DFT results

## bare (100) face of TiN, MoOCl4 adsorbed on a full inhibitor layer of butylphosphonic acid (bound by BuPO3H2 → PC4H10O3* + ½ H2; 5.6 per nm²), less one molecule per cell,, 1.78 nm² cell
transition-state theory on optB88-vdW//r2SCAN+rVV10 results
remark: not checked against measurements; each molecule is taken to wait as the bound ion; the adsorbed precursor is ionized, so this holds only at about one per cell; with estimated vibrations
Arrhenius activation energy for molecular desorption (400 °C): 1.65 eV
250 °C rate constant for desorption as the intact molecule, as log10(k/s⁻¹): 0.6
400 °C rate constant for desorption as the intact molecule, as log10(k/s⁻¹): 4.2
550 °C rate constant for desorption as the intact molecule, as log10(k/s⁻¹): 6.4

## clean (110) facet of W, MoCl5 adsorbed on a full inhibitor layer of pyrrole (bound by pyrrole → C4H4N* + ½ H2; 4.7 per nm²), 1.48 nm² cell
transition-state theory on rev-vdW-DF2//r2SCAN+rVV10 results
remark: not checked against measurements; each molecule is taken to wait as the bound ion; the adsorbed precursor is ionized, so this holds only at about one per cell; with estimated vibrations
Arrhenius activation energy for molecular desorption (400 °C): 1.76 eV
250 °C rate constant for desorption as the intact molecule, as log10(k/s⁻¹): -0.2
400 °C rate constant for desorption as the intact molecule, as log10(k/s⁻¹): 3.6
550 °C rate constant for desorption as the intact molecule, as log10(k/s⁻¹): 6.0

## amorphous Si3N4 with 4.3 NH2 and 4.3 NH per nm², tricarbonyl(trimethylenemethane)ruthenium adsorbed on a full inhibitor layer of butylamine (bound by BuNH2 → C4H11N*; 1.7 per nm²), less one molecule per cell,, 1.16 nm² cell
transition-state theory on ωB97M-V//r2SCAN+rVV10 results
remark: not checked against measurements; one patch of a glass that a learned potential made; the slab has a lower form; with estimated vibrations
Arrhenius activation energy for molecular desorption (250 °C): 0.70 eV
150 °C rate constant for desorption as the intact molecule, as log10(k/s⁻¹): 9.2
250 °C rate constant for desorption as the intact molecule, as log10(k/s⁻¹): 10.8
350 °C rate constant for desorption as the intact molecule, as log10(k/s⁻¹): 11.9

## amorphous SiO2 surface bearing 4.1 OH groups per nm², bis(ethylcyclopentadienyl)ruthenium adsorbed on a full inhibitor layer of (dimethylamino)trimethylsilane (bound by SiMe3(NMe2) + H* → SiC3H9* + C2H7N; 2.8 per nm²), less one molecule per cell,, 1.45 nm² cell
transition-state theory on optB88-vdW//r2SCAN+rVV10 results
remark: not checked against measurements; one patch of a glass that a learned potential made; the slab has a lower form; with estimated vibrations
Arrhenius activation energy for molecular desorption (250 °C): 0.92 eV
150 °C rate constant for desorption as the intact molecule, as log10(k/s⁻¹): 7.3
250 °C rate constant for desorption as the intact molecule, as log10(k/s⁻¹): 9.4
350 °C rate constant for desorption as the intact molecule, as log10(k/s⁻¹): 10.8